DFT results

PBEsol gives Ru$_{3}$Rh$_{3}$Co in No. 160 a density of states within about 0.2 eV of the Fermi level of 1.177 states/eV per atom, a spin polarisation near the Fermi level of -6.78 % and a largest spin moment on one atom of 1.756 μB.
r2SCAN+SOC predicts that a (100) slab of HfGaAl in No. 129 (thickness t = 3.8 Å) (remark: doubtful) has a density of states within about 0.2 eV of the Fermi level of 0.852 states/eV per atom.
HSE06 predicts that a (010) slab of PtNi$_{3}$Si$_{4}$ in No. 11 (thickness t = 3.4 Å) has a density of states within about 0.2 eV of the Fermi level of 0.255 states/eV per atom.
r2SCAN+SOC gives a (100) slab of Ce$_{2}$Pd$_{2}$Pb in No. 127 (thickness t = 3.9 Å) a density of states within about 0.2 eV of the Fermi level of 4.268 states/eV per atom.